Calculated properties

Crystal & Symmetry & System & Theory & Remark & Result \\
\hline
h-BN & P63/mmc & sheet, 2 layers & r²SCAN & - & ionisation energy 6.07 eV \\
MgCdZnS3 & Imm2 & (100) surface, 7.9 Å film & LDA+U & - & electron affinity 4.19 eV \\
(110) I5 K1 Rb4 surface & I4/mmm & 14.5 Å film & HSE & - & average nearest-neighbor distance 3.639 Å; film thickness measured between the outermost atomic centers 11.21 Å; shortest interatomic contact 3.519 Å \\
NbZrO$_4$ & C2/m & (0 0 1) surface, film thickness 12.8 Å & r2SCAN+D3(BJ) & doubtful: a missing or small moment may come from starting with too little spin, or none & surface formation energy 1.02 J/m² \\
Zn$_3$Sb$_2$O$_6$ & P2$_1$/c & - & GGA-PBEsol & - & bulk elastic modulus 22 GPa \\
Ga3NP2 & I-4m2 & (100) surface, 3.6 Å film & r²SCAN & - & electron affinity 3.93 eV \\
Sn4Te3S & Cmc21 & - & r2SCAN+rVV10 & - & volumetric mass density 6.013 g/cm^3; average nearest-neighbor distance 2.790 Å; unit-cell parameter a 8.651 Å; b-axis lattice constant 9.460 Å; c 12.01 Å; average distance between S and its 3 nearest neighbours 2.640 Å \\
Be$_2$RaP$_2$ & I4/mmm & (1 0 0) surface, film thickness 5.6 Å & GGA-PBEsol & - & E$_{vac}$ − E$_F$ 3.83 eV \\
calcium titanate-type magnesium aluminate & - & substitutional Te impurity at the Al site, substituted fraction x = 1/12 & MS2 & - & M$_{tot}$ per cell 1 μ_B; highest spin moment of any atom 0.341 μ_B \\
MoTaC$_2$ & P4/mmm & - & GGA-PBEsol & doubtful & TaC–MoC mixing energy (Fm$\bar{3}$m endmembers as reference) 2.436 meV/atom \\
ScSbSe2Te & P1 & neutral Sc vacancy (next to 6 Se), 30-atom cell, from the pure elements & r2SCAN+D3(BJ) & - & defect formation energy 5.82 eV \\
TaAgN$_2$ & I$\bar{4}$2d & - & HSE & - & calculated band gap 1.80 eV \\
IrLi$_2$I$_5$Br & Cm & - & r2SCAN+D3(BJ) & - & ΔE$_f$ -0.93 eV per atom \\
CuNi$_5$Ge$_2$ & Pbam & substitutional Bi impurity at the Ge site, substituted fraction x = 1/8 & r2SCAN+SOC & doubtful: it includes the strain energy of another functional's geometry & substitution energy 2.43 eV \\
RbMgIrCl6 & P312 & neutral H interstitial, 27-atom cell & GGA-PBEsol & doubtful: the result may have an error that comes from the set-up or the analysis & highest spin moment of any atom 0.247 μ_B \\
AlFe$_2$Mo & Fm$\bar{3}$m & - & EAM (force field) & not the ground state & cell volume per atom 13.7 Å³/atom \\